First-principles data

lanthanum titanium trioxide (No. 12), (100) surface plane, 13.1 Å film | optB86b-vdW | density of states within about 0.2 eV of the Fermi level 0.250 states/eV per atom
Nb2Ru3In (No. 123), (110) surface plane, 6.7 Å film | hybrid DFT (HSE06) | density of states within about 0.2 eV of the Fermi level 0.510 states/eV per atom
Au3In, (001) film, about 10 Å thick | LDA+SOC (remark: doubtful) | density of states within about 0.2 eV of the Fermi level 0.382 states/eV per atom
Ir2Co3Ag (P3m1), (11-20) surface, 4.0 Å film | hybrid DFT (HSE06) | density of states within about 0.2 eV of the Fermi level 0.295 states/eV per atom | spin polarisation near the Fermi level -6.41 % | largest spin moment on one atom 2.269 μB
SrLaCu2Sb2 (No. 164), (11-20) surface plane, 6.6 Å film | hybrid DFT (HSE06) | density of states within about 0.2 eV of the Fermi level 0.387 states/eV per atom
La2AsTe (P4/mmm), (110) surface, 12.5 Å film | DFT (PBEsol) (remark: doubtful) | density of states within about 0.2 eV of the Fermi level 0.381 states/eV per atom
TiNbNi2Zn2 (No. 164), (10-10) surface plane, 14.7 Å film | hybrid DFT (HSE06) | density of states within about 0.2 eV of the Fermi level 0.468 states/eV per atom
IrCo2Ga (No. 216), (110) surface plane, 6.2 Å film | DFT (r2SCAN) | density of states within about 0.2 eV of the Fermi level 0.588 states/eV per atom | spin polarisation near the Fermi level -52.20 % | largest spin moment on one atom 2.304 μB
Ag3SF2 (No. 71), (010) surface plane, 4.9 Å film | DFT (r2SCAN) | density of states within about 0.2 eV of the Fermi level 0.244 states/eV per atom
Hf2Ti4In3 (C2/m), (100) surface, 20.7 Å film | DFT (PBEsol) | density of states within about 0.2 eV of the Fermi level 1.002 states/eV per atom
ordered PdIn0.75Al0.25 (No. 123), (110) surface plane, 6.6 Å film | HSE12 | density of states within about 0.2 eV of the Fermi level 0.411 states/eV per atom
MgNi5 (Cmmm), (010) surface, 10.7 Å film | WC | density of states within about 0.2 eV of the Fermi level 1.394 states/eV per atom | spin polarisation near the Fermi level -72.33 % | largest spin moment on one atom 0.591 μB
SrCaAg (No. 12), (001) surface plane, 21.7 Å film | DFT (r2SCAN) | density of states within about 0.2 eV of the Fermi level 0.778 states/eV per atom
HfRhSi, (100) thin film, about 13 Å thick | hybrid DFT (HSE06) | density of states within about 0.2 eV of the Fermi level 0.399 states/eV per atom
NiAu2CuSn2 (No. 71), (100) surface plane, 7.9 Å film | SCAN+rVV10 (remark: doubtful) | density of states within about 0.2 eV of the Fermi level 0.387 states/eV per atom
TiIn3 (No. 139), (100) surface plane, 6.2 Å film | DFT (LDA) (remark: doubtful) | density of states within about 0.2 eV of the Fermi level 1.109 states/eV per atom
Zr5TaZn4 (No. 123), (110) surface plane, 4.7 Å film | DFT (r2SCAN) (remark: doubtful) | density of states within about 0.2 eV of the Fermi level 1.174 states/eV per atom
Ta4VMn5 (P4/mmm) | DFT (PBEsol) | density of states within about 0.2 eV of the Fermi level 0.307 states/eV per atom | shear modulus (Hill average) 113.1 GPa | Young's modulus (Hill average) 296.1 GPa | elastic constant C11 495.4 GPa | elastic constant C12 137.5 GPa | elastic constant C13 139.9 GPa
CoPt, (10-10) thin film, about 9 Å thick, with Pd for the outermost Pt | DFT (r2SCAN) | density of states within about 0.2 eV of the Fermi level 0.723 states/eV per atom | spin polarisation near the Fermi level -49.45 % | largest spin moment on one atom 2.188 μB
Sr3AgIn, (001) film, about 11 Å thick ({110} on the underlying tetragonal axes), with Ga for the outermost In | DFT (PBEsol) (remark: doubtful) | density of states within about 0.2 eV of the Fermi level 0.993 states/eV per atom
NbCo2B2 (No. 36), (010) surface plane, 14.2 Å film | DFT (r2SCAN) | density of states within about 0.2 eV of the Fermi level 0.669 states/eV per atom
Ta3TiC4, (11-20) thin film, about 8 Å thick ({110} on the underlying cubic axes), with W for the outermost Ta | hybrid DFT (HSE06) | density of states within about 0.2 eV of the Fermi level 0.332 states/eV per atom
Sr6AlSb2 (No. 189), (10-10) surface plane, 22.4 Å film | BLYP | density of states within about 0.2 eV of the Fermi level 0.587 states/eV per atom
WFe2Al (No. 123), (110) surface plane, 16.1 Å film | optB86b-vdW | density of states within about 0.2 eV of the Fermi level 0.721 states/eV per atom
TaPdZn2 (No. 123) | r2SCAN+SOC | density of states within about 0.2 eV of the Fermi level 0.398 states/eV per atom | mean Fermi velocity 5.730 10⁵ m/s
Hf2Ni3CuAl2 (P3m1), (11-20) surface, 6.1 Å film | DFT (LDA) | density of states within about 0.2 eV of the Fermi level 0.868 states/eV per atom
L12 ZrPt3 (Pm-3m) | TASK | density of states within about 0.2 eV of the Fermi level 0.153 states/eV per atom | mean Fermi velocity 4.013 10⁵ m/s
V10Mo (C2/m), (001) surface, 11.2 Å film | DFT (r2SCAN) | density of states within about 0.2 eV of the Fermi level 1.431 states/eV per atom
AgCu5 (No. 38), (010) surface plane, 3.9 Å film | DFT (r2SCAN) | density of states within about 0.2 eV of the Fermi level 0.281 states/eV per atom
IrRhZn4Si2 (No. 187), (11-20) surface plane, 8.1 Å film | HISS | density of states within about 0.2 eV of the Fermi level 0.189 states/eV per atom
Sc6GeSe2S3 (No. 12), (010) surface plane, 5.6 Å film | DFT (r2SCAN) | density of states within about 0.2 eV of the Fermi level 0.400 states/eV per atom
Zr2CoGa3 (P63/mmc), (10-10) surface, 13.5 Å film | EV93 | density of states within about 0.2 eV of the Fermi level 0.969 states/eV per atom